According to DFT (r2SCAN), Mo2Sn3Si in Fmm2 has a ρ of 8.204 g/cc, a mean nearest-neighbor separation of 2.777 Å, an a-axis length of 5.356 Å, a b-axis length of 9.195 Å, a c-axis lattice parameter of 9.471 Å and a mean distance between the silicon site and the 15 closest atoms of 3.212 Å.
According to DFT (r2SCAN), Ca4N2HCl in R-3m has a ρ of 2.675 g/cc, a mean nearest-neighbor separation of 2.514 Å, an a-axis length of 3.605 Å, a c-axis lattice parameter of 37.19 Å and an average distance from the Ca site to its first coordination shell of 2.500 Å.
According to DFT (r2SCAN), CaInLaGa in F-43m has a ρ of 5.416 g/cc, a mean nearest-neighbor separation of 3.308 Å, an a-axis length of 7.639 Å and a mean distance between the indium site and the 8 closest atoms of 3.308 Å.
According to DFT (r2SCAN), TaTi3Sb2P2 in P3m1 has a ρ of 7.211 g/cc, a mean nearest-neighbor separation of 2.541 Å, an a-axis length of 3.658 Å, a c-axis lattice parameter of 12.52 Å and a mean distance between the tantalum site and the 3 closest atoms of 2.471 Å.
At the hybrid DFT (HSE06) level, Li2InBS4 in I-4 shows a ρ of 2.970 g/cc, a mean nearest-neighbor separation of 2.131 Å, an a-axis length of 5.513 Å, a c-axis lattice parameter of 9.851 Å and a mean distance between the indium site and the 4 closest atoms of 2.468 Å.
At the DFT (r2SCAN) level, BaSrBiTaO6 in Cm shows a ρ of 7.717 g/cc, a mean nearest-neighbor separation of 2.138 Å, an a-axis length of 10.31 Å, a b-axis length of 5.981 Å, a c-axis lattice parameter of 6.051 Å and a cell angle beta (conventional cell) of 124.9 degrees.
According to DFT (r2SCAN), MgZr2Ta in Cmmm has a ρ of 7.445 g/cc, a mean nearest-neighbor separation of 2.949 Å, an a-axis length of 3.778 Å, a b-axis length of 4.659 Å, a c-axis lattice parameter of 9.823 Å and a mean distance between the zirconium site and the 12 closest atoms of 3.163 Å.
At the r²SCAN+rVV10 level, ordered WS0.5Se1.5 in P-3m1 shows a ρ of 8.713 g/cc, a mean nearest-neighbor separation of 2.492 Å, an a-axis length of 6.571 Å, a c-axis lattice parameter of 6.490 Å and a mean distance between the tungsten site and the 6 closest atoms of 2.513 Å.
According to r²SCAN+D3(BJ), CuAlSe2 (copper aluminum diselenide) in R3m has a ρ of 4.810 g/cc, a mean nearest-neighbor separation of 2.354 Å, an a-axis length of 3.953 Å, a c-axis lattice parameter of 19.01 Å and a shortest Cu nearest-neighbor distance of 2.339 Å. In experiments on CuAlSe2 (chalcopyrite, I-42d), the density is 4.7 g/cm³.
According to DFT-PBEsol, V6Mo3Al2Zn in Immm has a ρ of 7.144 g/cc, a mean nearest-neighbor separation of 2.605 Å, an a-axis length of 4.270 Å, a b-axis length of 6.067 Å, a c-axis lattice parameter of 12.79 Å and a mean Al–neighbor distance (8 nearest neighbors) of 2.627 Å.
According to hybrid DFT (HSE06), CaZnO2 in Cmcm has a ρ of 4.552 g/cc, a mean nearest-neighbor separation of 2.068 Å, an a-axis length of 3.197 Å, a b-axis length of 10.96 Å, a c-axis lattice parameter of 5.722 Å and a mean distance between the calcium site and the 6 closest atoms of 2.434 Å.
At the DFT-PBEsol level, AuSn in P2/m shows a ρ of 12.42 g/cc, a mean nearest-neighbor separation of 2.996 Å, an a-axis length of 3.491 Å, a b-axis length of 3.362 Å, a c-axis lattice parameter of 3.597 Å and a cell angle beta (conventional cell) of 91.19 degrees. In the lab, AuSn (δ, P63/mmc) shows a density of 11700 kg/m³.